DFT results

| compound | space group | case | method | remark | result | experiment |
|---|---|---|---|---|---|---|
| CsAg2IBrCl | Pmmn | 2 + 2 superlattice | SevenNet-l3i5 (machine-learned potential) | - | shear modulus (Hill average) 3.36 GPa; Young's modulus (Hill average) 8.73 GPa; Poisson's ratio (Hill average) 0.301; longitudinal speed of sound in a polycrystal 1.673 km/s; transverse speed of sound in a polycrystal 0.892 km/s; elastic Debye temperature 87.65 K | - |
| PuGaSn | P6/mmm | 1 + 1 superlattice | PET-OMat-S (machine-learned potential) | - | shear modulus (Hill average) 17.01 GPa; Young's modulus (Hill average) 46.41 GPa; elastic constant C11 78.11 GPa; elastic constant C12 65.69 GPa; elastic constant C13 40.60 GPa; elastic constant C33 70.80 GPa | - |
| CuInSSe | Pmm2, No. 25 | SL with (m, n) = (3, 3) | r²SCAN | - | shear modulus (Hill average) 25.07 GPa; Young's modulus (Hill average) 66.88 GPa; Poisson's ratio (Hill average) 0.334; longitudinal speed of sound in a polycrystal 4.372 km/s; transverse speed of sound in a polycrystal 2.183 km/s; elastic Debye temperature 257.0 K | - |
| CoMnTi2W4 | P-4m2, No. 115 | SL with (m, n) = (1, 1) | MACE-MPA-0 (machine-learned potential) | - | shear modulus (Hill average) 75.68 GPa; Young's modulus (Hill average) 204.6 GPa; highest zone-centre vibration of the computed cell 261.0 cm⁻¹; Poisson's ratio (Hill average) 0.351; longitudinal speed of sound in a polycrystal 5.009 km/s; transverse speed of sound in a polycrystal 2.397 km/s | - |
| GeS2 | I-42d, No. 122 | - | optB88-vdW | doubtful: it relaxed to a cell whose proportions differ from the given one's by over 8% | shear modulus (Hill average) 16.84 GPa; Young's modulus (Hill average) 41.11 GPa; elastic constant C11 42.07 GPa; elastic constant C12 2.94 GPa; elastic constant C13 26.93 GPa; elastic constant C33 50.12 GPa | GeS2 (amorphous): shear modulus 6.06 GPa (glass, listed for glass transition range), Young's modulus 20 GPa |
| Nb2Cd3Ir3 | R-3m | 1 + 1 superlattice | PET-OMat-S (machine-learned potential) | - | shear modulus (Hill average) 58.41 GPa; Young's modulus (Hill average) 157.4 GPa; Poisson's ratio (Hill average) 0.347; longitudinal speed of sound in a polycrystal 4.329 km/s; transverse speed of sound in a polycrystal 2.095 km/s; elastic Debye temperature 271.8 K | - |
| CuInPdZr | P42/mmc, No. 131 | - | MACE-MPA-0 (machine-learned potential) | - | shear modulus (Hill average) 46.90 GPa; Young's modulus (Hill average) 124.9 GPa; elastic constant C11 201.8 GPa; elastic constant C12 62.22 GPa; elastic constant C13 107.9 GPa; elastic constant C33 156.0 GPa | - |
| AgAuFrKTe2 | P3m1, No. 156 | SL with (m, n) = (1, 1) | GGA-PBEsol | - | shear modulus (Hill average) 14.69 GPa; Young's modulus (Hill average) 37.77 GPa; highest zone-centre vibration of the computed cell 147.8 cm⁻¹; Poisson's ratio (Hill average) 0.285; longitudinal speed of sound in a polycrystal 2.693 km/s; transverse speed of sound in a polycrystal 1.476 km/s | - |
| CdCrHf2 | P4/mmm, No. 123 | - | MACE-MPA-0 (machine-learned potential) | - | shear modulus (Hill average) 39.49 GPa; Young's modulus (Hill average) 103.0 GPa; elastic constant C11 168.8 GPa; elastic constant C12 45.77 GPa; elastic constant C13 74.23 GPa; elastic constant C33 88.52 GPa | - |
| FeGaMnNi4Si | P4/mmm, No. 123 | SL with (m, n) = (1, 1) | MACE-MPA-0 (machine-learned potential) | - | shear modulus (Hill average) 69.39 GPa; Young's modulus (Hill average) 183.1 GPa; elastic constant C11 205.3 GPa; elastic constant C12 118.6 GPa; elastic constant C13 165.4 GPa; elastic constant C33 267.5 GPa | - |
| Ba2MoO8W | I-4, No. 82 | SL with (m, n) = (1, 1) | SevenNet-l3i5 (machine-learned potential) | - | shear modulus (Hill average) 22.58 GPa; Young's modulus (Hill average) 59.43 GPa; highest zone-centre vibration of the computed cell 865.5 cm⁻¹; Poisson's ratio (Hill average) 0.316; longitudinal speed of sound in a polycrystal 3.958 km/s; transverse speed of sound in a polycrystal 2.053 km/s | - |
| AuPdTa5V | Pm, No. 6 | SL with (m, n) = (2, 2) | PET-OMat-S (machine-learned potential) | - | shear modulus (Hill average) 63.62 GPa; Young's modulus (Hill average) 171.3 GPa; Poisson's ratio (Hill average) 0.346; longitudinal speed of sound in a polycrystal 4.213 km/s; transverse speed of sound in a polycrystal 2.044 km/s; elastic Debye temperature 265.1 K | - |
| AlGaRh2 | R-3m, No. 166 | SL with (m, n) = (2, 2) | PET-MAD-S 1.6 (machine-learned potential) | - | shear modulus (Hill average) 87.46 GPa; Young's modulus (Hill average) 226.1 GPa; Poisson's ratio (Hill average) 0.293; longitudinal speed of sound in a polycrystal 5.630 km/s; transverse speed of sound in a polycrystal 3.048 km/s; elastic Debye temperature 427.0 K | - |
| CoNi3S2Se2 | P-42m, No. 111 | SL with (m, n) = (2, 2) | GGA-PBEsol | - | shear modulus (Hill average) 23.81 GPa; Young's modulus (Hill average) 62.17 GPa; Poisson's ratio (Hill average) 0.306; longitudinal speed of sound in a polycrystal 3.870 km/s; transverse speed of sound in a polycrystal 2.047 km/s; elastic Debye temperature 266.5 K | - |
| YZn2Al2 | P4/nmm | - | PET-MAD-S 1.6 (machine-learned potential) | - | shear modulus (Hill average) 42.71 GPa; Young's modulus (Hill average) 109.2 GPa; elastic constant C11 140.5 GPa; elastic constant C12 48.89 GPa; elastic constant C13 58.98 GPa; elastic constant C33 122.9 GPa | - |